HSE06+D3(BJ) gives C5H8F4N2O (C2/c) (remark: doubtful) a conduction-band effective mass of 2.32 m_e. r2SCAN predicts that CuFe2Ba3O8 (Pmmm) has a distance from iron to the furthest atom in its first coordination sphere of 1.992 angstrom.